Simulation summary

Formula, Case, Method, Remark, Result
an O vacancy with added 2 H near the interface of amorphous HfO2 on amorphous SiO2, 2.0 Å into the amorphous HfO2 from interface 1, HSE06, one site in one model, "net spin moment, q = 0 0.00 μ_B"
O vacancy with added H and Cl near the interface of Si4O5N2 on Si(001), 0.3 Å into the amorphous Si4O5N2 from interface 1, HSE06, one site in one model, "net spin moment, q = +2 0.00 μ_B"
Pb substituting for Ga in free-standing monolayer GaS, -, HSE06, "such sites, shapes and spins missed their lab check", "net spin magnetic moment (q = +1) 0.0 μ_B; distance from Pb to the nearest S atom, charge state q = +1 2.57 Å; Bader (QTAIM) charge of the Pb atom, q = +1 0.83 e; net spin magnetic moment (q = 0) 1 μ_B; distance from Pb to the nearest S atom, charge state q = 0 2.63 Å; Bader (QTAIM) charge of the Pb atom, q = 0 0.80 e"
near-interface V_O–H defect in the HfO₂/GaN(0001) stack, "0.8 Å into the amorphous HfO2 from interface 1, the Ga face, (0001), of GaN against HfO2", HSE06, one site in one model, "net spin moment, q = -1 0.00 μ_B; d(H–Hf), shortest bond of the H atom, q = -1 1.921 Å; IAO partial charge on H (charge state -1) -0.22 e"
defect complex of an oxygen vacancy and an added fluorine atom near the a-La₂O₃/a-SiO₂ heterointerface, 6.1 Å into the amorphous La2O3 from interface 1, HSE06, one site in one model, "net spin moment, q = +2 1 μ_B; d(F–La), shortest bond of the F atom, q = +2 2.505 Å; IAO partial charge on F (charge state +2) -0.55 e; Hirshfeld spin on the main spin-bearing atom, O, q = +2 0.48 μ_B"
interstitial H near the GeO₂/Ge(110) interface, "4.8 Å into the amorphous GeO2 from interface 2, bonded to 1 O at charge +1, bonded to 1 O at charge -1", HSE06, "one site in one model; the H stays a proton, with its electrons on the stack's own atoms; its depth differs with its charge", "net spin moment, q = -1 0.00 μ_B; d(H–O), shortest bond of the H atom, q = -1 0.981 Å; IAO partial charge on H (charge state -1) 0.32 e"
"Ge dangling bond backed by Si_2Ge, with added F, in the interface region of SiO₂ on a strain-relaxed Si₀.₅Ge₀.₅(001) substrate", 0.5 Å into the Si0.5Ge0.5 from interface 2, HSE06, one site in one model, "net spin moment, q = +2 0.00 μ_B; d(F–Ge), shortest bond of the F atom, q = +2 1.760 Å; IAO partial charge on F (charge state +2) -0.54 e"
amorphous Si₄O₅N₂ with one added La atom, "charge 0, mean over cells' lowest sites", r2SCAN, a learned potential made the glass, spin moment of the whole cell (N↑ − N↓) 1 μ_B
"near-interface Ga dangling bond (N3 backbonds) + OH, SiO₂ on polar Al₀.₂₅Ga₀.₇₅N", "0.6 Å into the Al0.25Ga0.75N from interface 1, the metal face, (0001), of Al0.25Ga0.75N against SiO2", HSE06, one site in one model; the passivant also bonds to other atoms, "net spin moment, q = +2 0.00 μ_B"
"N_3≡Sb configuration, Sb substituting for the dangling-bond Si, near the interface of Si₃N₄ on the polar GaN faces", "1.0 Å into the amorphous Si3N4 from interface 2, the N face, (000-1), of GaN against Si3N4", HSE06, one site in one model, "net spin moment, q = 0 0.00 μ_B; d(Sb–N), shortest bond of the Sb atom, q = 0 2.081 Å; IAO partial charge on Sb (charge state 0) 1.26 e"
Hf-site Si near the a-HfO₂/a-In₃GaZn₂O₈ interface, "0.2 Å into the amorphous In3GaZn2O8 from interface 1, at a site bonded to 6 O", HSE06, one site in one model, "net spin moment, q = +1 1 μ_B; d(Si–O), shortest bond of the Si atom, q = +1 1.597 Å; IAO partial charge on Si (charge state +1) 1.68 e; Hirshfeld spin on the main spin-bearing atom, O, q = +1 0.60 μ_B"
N vacancy in the interfacial region of pseudomorphic Al₀.₅Ga₀.₅N on GaN(0001), "4.1 Å into the Al0.5Ga0.5N from interface 2, the N face, (000-1), of GaN against Al0.5Ga0.5N, at a site bonded to 2 Al + 2 Ga", HSE06, one site in one model, "net spin moment, q = +2 1 μ_B; d_min(Ga–Ga) across the vacancy, q = +2 3.56 Å; Hirshfeld spin on the main spin-bearing atom, Ga, q = +2 0.17 μ_B"
interstitial H near the interface of amorphous Al2O3 on monolayer WSe2, "0.4 Å into the monolayer WSe2 from interface 2, bonded to 1 O at charge +1, bonded to 1 Al at charge -1", HSE06+D3(BJ), one site in one model; its depth differs with its charge, "net spin moment, q = -1 0.00 μ_B; d(H–Al), shortest bond of the H atom, q = -1 1.622 Å; IAO partial charge on H (charge state -1) -0.31 e"
an N vacancy near the interface of Si3N4 on the polar faces of Al0.25Ga0.75N, "5.5 Å into the amorphous Si3N4 from interface 1, the metal face, (0001), of Al0.25Ga0.75N against Si3N4, at a site bonded to 3 Si", HSE06, one site in one model; the defect moves or rebonds away from this site, "net spin moment, q = -1 0.00 μ_B; d_min(Si–Si) across the vacancy, q = -1 2.31 Å"
SiO₂ on Si₀.₇₅Ge₀.₂₅(001) with the in-plane lattice parameter of the Si₀.₇₅Ge₀.₂₅ fixed to that of Si, "Si dangling bond (backed by two Si and one Ge, a model of the Pb1 centre) with added Cl near the interface, 1.0 Å into the Si0.75Ge0.25 from interface 1", HSE06, one site in one model; its depth differs with its charge, "net spin moment, q = 0 0.00 μ_B; d(Cl–Si), shortest bond of the Cl atom, q = 0 2.079 Å; IAO partial charge on Cl (charge state 0) -0.24 e"
arsenic on the aluminum site near the interface of Al₂O₃ on cation-terminated In₀.₅Ga₀.₅As(001), "2.1 Å into the amorphous Al2O3 from interface 1, the upper cation-terminated (001) face of In0.5Ga0.5As against Al2O3, at a site bonded to 6 O", HSE06, one site in one model, "net spin moment, q = +1 1 μ_B; d(As–O), shortest bond of the As atom, q = +1 1.822 Å; IAO partial charge on As (charge state +1) 1.63 e; Hirshfeld spin on the main spin-bearing atom, As, q = +1 0.29 μ_B"
substitutional W on an Ga site with added H near the amorphous HfO₂/amorphous InGaZnO₄ interface, 6.1 Å into the amorphous InGaZnO4 from interface 1, HSE06, one site in one model, "net spin moment, q = +4 0.00 μ_B"
Sb on Si's site with added H near the interface of nitrided SiO2 on the polar faces of 4H-SiC, "3.1 Å into the 4H-SiC from interface 1, the Si face, (0001), of 4H-SiC against nitrided SiO2", HSE06, one site in one model; its depth differs with its charge, "net spin moment, q = 0 0.00 μ_B"
H interstitial near the o-Hf₀.₅Zr₀.₅O₂(100)/a-Al₂O₃ interface, "6.5 Å into the orthorhombic Hf0.5Zr0.5O2 from interface 1, bonded to 1 O at charge +1, bonded to 1 Hf + 1 Zr at charge -1", HSE06, "one site in one model; the H stays a proton, with its electrons on the stack's own atoms", "net spin moment, q = 0 1 μ_B; d(H–O), shortest bond of the H atom, q = 0 0.973 Å; IAO partial charge on H (charge state 0) 0.36 e; Hirshfeld spin on the main spin-bearing atom, Zr, q = 0 0.40 μ_B"
S on N's site with added H near the interface of SiO2 on the polar faces of GaN, "3.9 Å into the GaN from interface 1, the Ga face, (0001), of GaN against SiO2", HSE06, one site in one model, "net spin moment, q = +1 1 μ_B; Hirshfeld spin on the main spin-bearing atom, Ga, q = +1 0.34 μ_B"
P vacancy near the Al₂O₃/In-terminated InP(001) interface, "7.9 Å into the InP from interface 2, the lower cation-terminated (001) face of InP against Al2O3, at a site bonded to 4 In", HSE06, one site in one model, "net spin moment, q = -1 0.00 μ_B; d_min(In–In) across the vacancy, q = -1 3.08 Å"
V_O near the a-Al₂O₃/1L-MoS₂ interface, "1.5 Å into the amorphous Al2O3 from interface 1, at a site bonded to 3 Al", HSE06+D3(BJ), one site in one model, "net spin moment, q = +2 0.00 μ_B; d_min(Al–Al) across the vacancy, q = +2 3.23 Å"
Al on Zr's site near the interface of amorphous ZrO2 on amorphous Al2O3, "2.7 Å into the amorphous ZrO2 from interface 1, at a site bonded to 8 O", HSE06, one site in one model, "net spin moment, q = 0 1 μ_B; d(Al–O), shortest bond of the Al atom, q = 0 1.759 Å; IAO partial charge on Al (charge state 0) 1.24 e; Hirshfeld spin on the main spin-bearing atom, O, q = 0 0.63 μ_B"
an As vacancy near the interface of Al2O3 on As-terminated GaAs(001), "9.4 Å into the GaAs from interface 1, the upper As-terminated (001) face of GaAs against Al2O3, at a site bonded to 4 Ga", HSE06, one site in one model, "net spin moment, q = -1 0.00 μ_B; d_min(Ga–Ga) across the vacancy, q = -1 2.77 Å"
Ca on Ga's site with added H near the interface of Al2O3 on GaN(0001), "3.3 Å into the GaN from interface 1, the Ga face, (0001), of GaN against Al2O3", HSE06, one site in one model; its depth differs with its charge, "net spin moment, q = 0 0.00 μ_B"
oxygen interstitial (O_i) in the vicinity of the monolayer WSe₂/a-HfO₂ interface, "0.2 Å into the monolayer WSe2 from interface 1, bonded to 1 Hf + 1 Se at charge 0, bonded to 3 Hf at charge -2", HSE06+D3(BJ), one site in one model; the defect moves or rebonds away from this site; its depth differs with its charge, "net spin moment, q = -2 0.00 μ_B; d(O–Hf), shortest bond of the O atom, q = -2 2.056 Å; IAO partial charge on O (charge state -2) -0.83 e"
an O vacancy with added S near the interface of amorphous HfO2 on amorphous In2O3, 5.4 Å into the amorphous HfO2 from interface 1, HSE06, one site in one model, "net spin moment, q = 0 0.00 μ_B; d(S–Hf), shortest bond of the S atom, q = 0 2.438 Å; IAO partial charge on S (charge state 0) -0.50 e"
one F atom on free-standing graphene with a divacancy whose 4 rim atoms are replaced by N, at the transition state for passing through, HSE06-D3(BJ) on r2SCAN+rVV10 geometries, -, magnetic moment from the integrated net spin density 1 μ_B
Si vacancy near the interface of a pseudomorphic Ge layer grown on Si(001), "2.1 Å into the Si from interface 1, at a site bonded to 4 Si", HSE06, one site in one model; the defect moves or rebonds away from this site, "net spin moment, q = -1 1 μ_B; d_min(Si–Si) across the vacancy, q = -1 2.35 Å; Hirshfeld spin on the main spin-bearing atom, Si, q = -1 0.21 μ_B"
O-site N near the a-HfO₂/a-InGa₃Zn₂O₈ interface, "1.1 Å into the amorphous HfO2 from interface 1, at a site bonded to 3 Hf", HSE06, one site in one model, "net spin moment, q = -1 0.00 μ_B; d(N–Hf), shortest bond of the N atom, q = -1 2.011 Å; IAO partial charge on N (charge state -1) -0.92 e"
"one N atom on a free-standing h-BN sheet, one layer thick, with a 21.8° tilt boundary of pentagonal and heptagonal rings containing B–B bonds", "the relaxed defect's two sides differ, and one is called the upper, at the transition state for passing through", HSE06-D3(BJ) on r2SCAN+rVV10 geometries, bonds of the sheet break open; changing places with one of the sheet's atoms may be far easier, magnetic moment from the integrated net spin density 1 μ_B
single H atom on free-standing 1L h-BN with a single B vacancy rimmed by 3 substitutional O atoms, at the transition state for passing through, HSE06-D3(BJ) on r2SCAN+rVV10 geometries, -, magnetic moment from the integrated net spin density 1 μ_B; calculated Eg at Γ (71-atom periodic sheet) 1.34 eV